Computed values

With r2SCAN meta-GGA, we obtain for B3PAsSb in P3m1, No. 156 (-0.75% (0001) biaxial strain) an elastic strain energy of 1.839 meV atom⁻¹ and an average in-plane stress (tensile positive) of -2.661 GPa.

With HSE03, we obtain for InScO2 in P63/mmc, No. 194 (remark: doubtful: the gap is so narrow that the bands may be inverted) a directional harmonic mean hole mass ⟨1/m_h*⟩⁻¹ of 0.259 m₀.

Calculations on MgZr3N in Pmmm (-2.4% uniaxial strain along [100]) with r2SCAN meta-GGA yield a longest N bond length in the first coordination shell of 2.233 Å and an average lateral strain of 0.439 %.

With HSE06 hybrid DFT, we obtain for Al3InNSb3 in R3m, No. 160 (remark: doubtful: the cell is unstable against strain in DFT) a polycrystalline shear modulus in the Voigt-Reuss-Hill approximation of 16.95 GPa, a polycrystalline Young's modulus (Hill) of 46.86 GPa, an elastic stiffness constant C11 of 97.74 GPa, an elastic stiffness constant C12 of 62.73 GPa, an elastic stiffness constant C13 of 44.52 GPa and an elastic stiffness constant C33 of 98.73 GPa.